First-principles data

compound & method & remark & thermodynamic threshold energy at 0 K [eV] \\
\hline
gas-phase dissociative electron attachment e⁻ + InMe2(SiCl3) → InMe2 + SiCl3⁻ & B2GP-PLYP-D3(BJ)//ωB97X-D3(BJ) & not checked against measurements & -0.01 \\